Calculated properties

CoSi2 on Si, type B, 1/3 Sb in plane 2, doped to 3 × 10²⁰ cm⁻³ | PBE | electron injection barrier: 0.0126 eV | work of separation: 2.60 J/m2 | depth of the Fermi level EF inside the slab's energy bands: 0.00 eV | log10 of the p-type specific contact resistivity: -8.42 Ω cm²